First-principles data

formula & symmetry & functional & result \\
\hline
Co$_2$NbIn intermetallic & P4/mmm, tetragonal & DFT-r2SCAN & imaginary dielectric function ε$_2$ (interband only) at 0.5 eV 25; imaginary dielectric function ε$_2$ (interband only) at 0.75 eV 20; imaginary dielectric function ε$_2$ (interband only) at 1 eV 26; imaginary dielectric function ε$_2$ (interband only) at 1.25 eV 30; imaginary dielectric function ε$_2$ (interband only) at 1.5 eV 21; imaginary dielectric function ε$_2$ (interband only) at 2 eV 25 \\
Li2CuP4O12 & P-1 & DFT-r2SCAN & effective mass of electrons at an angle of 12° to [1$\bar{1}$0] 14 m_e \\
Cs2LaNpS4 & P-3m1 & r2SCAN+rVV10 & m$_h$ (∥ ab) 1.2 m_e \\
uranium copper arsenide U$_2$Cu$_4$As$_5$ & I4/mmm, tetragonal & DFT-r2SCAN & net magnetic moment μ 0.00 Bohr magnetons per atom \\